DFT results

With PBEsol+SOC, we obtain for RbCrSe2 (R-3m) (parallel magnetic moments) a net spin moment of 0.75 μB/atom.

Calculations on Cr2FeNi3 (P4/mmm) with DFT (LDA) yield a net spin moment of 0.48 μB/atom.

Calculations on LiY2RuO6 (P2_1/c) with EV93 yield a net spin moment of 0.30 μB/atom.

Calculations on Co3AgCu2 (P3m1) with r2SCAN+rVV10 yield a net spin moment of 0.91 μB/atom.

Calculations on C12H14MnN4O14 (P-1) (at 0.5 GPa) with hybrid DFT (HSE06) yield a net spin moment of 0.11 μB/atom.

With DFT (PBEsol), we obtain for Fe7InN2 (Fm-3m) (+1.5% biaxial strain in (001), no Poisson relaxation) (remark: doubtful) a net spin moment of 1.43 μB/atom.

With DFT (r2SCAN), we obtain for VFe3 (I4/mmm) (remark: doubtful) a net spin moment of 1.47 μB/atom.

Calculations on U2N2S (P-3m1) with PBEsol+SOC yield a net spin moment of 0.36 μB/atom.

Calculations on LaCoPtSi2 (P4/nmm) (in the unit cell of LaIrPtSi2) with DFT (r2SCAN) yield a net spin moment of 0.13 μB/atom.

Calculations on Rb3CrTe4 (I-43m) with r2SCAN+rVV10 yield a net spin moment of 0.12 μB/atom.

With hybrid DFT (HSE06), we obtain for YFeIn (C2/m) (at 6 GPa) (remark: doubtful: it relaxed to a cell whose proportions differ from the given one's by over 8%) a net spin moment of 0.86 μB/atom.

With rev-vdW-DF2, we obtain for Mn2SnPb3 (Fmm2) (+2.4% biaxial strain in (001), no Poisson relaxation) a net spin moment of 0.99 μB/atom.

Calculations on UO2Br (Cmcm) (+0.8% uniaxial strain along [100]) with r2SCAN+D3(BJ) yield a net spin moment of 0.25 μB/atom.

Calculations on V2CrIr9 (P4/mmm) with hybrid DFT (HSE06) yield a net spin moment of 0.18 μB/atom.

With rev-vdW-DF2, we obtain for CaCoNi3O8 (R-3m) a net spin moment of 0.07 μB/atom.

Calculations on Sr2NiSO6 (I4/m) with hybrid DFT (HSE06) yield a net spin moment of 0.20 μB/atom.